Computed values

OFR2 gives HfRh$_{5}$ in #65 a density of states within about 0.2 eV of the Fermi energy of 1.124 states/eV per atom. r2SCAN meta-GGA gives Y$_{3}$Sc$_{3}$RhPbSi in #174 ((0001) in-plane biaxial strain of -1.2%) an ε$_{⊥}$ (normal to the (0001) plane) of 1.322 %. SevenNet-0 (machine-learned potential) predicts that Fe2Ni3Cu in P4/mmm (+0.75% biaxial strain in the (110) plane) has an average volume per atom of 11.5 Å3/atom. GGA-PBEsol gives MgZrCoRh in #111 a lowest ω$_{opt}$(Γ) (< 0 if imaginary) of 111.1 cm^-1. HSE06 hybrid DFT gives CsBH$_{2}$F$_{2}$ in #115 (Pmm2 site ordering, fraction of unlike pairs = 67%) a calculated bandgap energy of 6.24 eV. GGA-PBEsol gives CoGaGe in #129 (+2.4% (001) biaxial strain, out-of-plane dimension fixed) a net magnetic moment μ of 0.18 μB/atom. DD-RSH-CAM gives C6N4 in P21/c (+1.6% biaxial strain in the (010) plane, other dimensions held) a calculated bandgap energy of 4.64 eV. PBEsol+SOC gives TaNi$_{7}$ in #139 (constrained to the TaPd$_{7}$ lattice) a net magnetic moment μ of 0.15 μB/atom. GGA-PBEsol gives Ca3CoO in Pm-3m (spins parallel) a max. atomic spin moment m$_{s}$ of 1.334 Bohr magnetons, a density of states within about 0.4 eV of the Fermi energy of 0.938 states/eV per atom and an electron spin polarization in an energy window around E$_{F}$ of -49.15 %. HSE06 hybrid DFT predicts that Na$_{2}$ZnSiTe$_{4}$ in #82 has an average volume per atom of 33.3 Å3/atom. MACE-MPA-0 (machine-learned potential) predicts that Ag$_{2}$HgSnS$_{2}$Se$_{2}$ in #1 (P1 site ordering, fraction of unlike pairs = 67%) has a formation energy per atom of -0.22 eV atom⁻¹. vdW-DF3-opt1 predicts that C14 Laves phase TiCr$_{2}$ has a density of states within about 0.4 eV of the Fermi energy of 0.790 states/eV per atom.